First-principles data

r²SCAN run on diamond-cubic germanium, Se on a lattice site, net spin 1 μB at charge +1 and 0 μB at charge 0 (remark: depends on the cell's size; such barriers missed their lab check, and real ones can be far lower) finished: Marcus capture barrier (electron capture at charge +1) = 0.95 eV, classical capture barrier from the configuration-coordinate curves (hole capture at charge 0) = 1.33 eV
B3LYP-D4/C-PCM run on fourth transition state in the aqueous cleavage of the Si-N bond of Si(NH2)3-N(SiH3)2 (a cluster model of silicon nitride) by F⁻ with NH4⁺, 3 further explicit waters, etchant at 1 mol/L, its parts already together, associative path; at this point: Si-N breaks finished: Si-N distance (bond to the leaving group) = 2.965 Å, magnitude of the imaginary frequency = 65 cm-1
r²SCAN run on BN [F-43m], W migration by the interstitial mechanism, path: the lowest for long-range travel, charge +2 (remark: not checked against measurements) finished: migration barrier = 2.02 eV
r²SCAN run on amorphous In-Ga-Zn oxide (In:Ga:Zn = 1:3:6), O atom (neighbours Ga at 1.85 Å (which has 4 O), Zn at 2.00 Å (4 O), Zn at 2.03 Å (3 O), In at 2.32 Å (5 O); 2.37 Å from the defect) at an O vacancy holding one H (charge -1; as H on metal; the missing O was bonded to 2 Ga and 2 Zn; nearest metals Ga at 1.8 Å, Ga at 2.2 Å, Zn at 2.4 Å, Zn at 2.6 Å and Zn at 2.9 Å) (remark: not checked against measurements; a learned potential made the glass; metals trap two of the electrons, and in HSE06 such forms are almost never as stable as charge +1; without the cell's charged background, about 0.2 eV higher per unit of positive charge; with the core hole its sign may differ) finished: initial-state O 1s binding-energy shift (relative to its element's mean in the defect-free film) = 0.20 eV, initial-state O 1s binding-energy shift (relative to the same atom without the defect) = -0.53 eV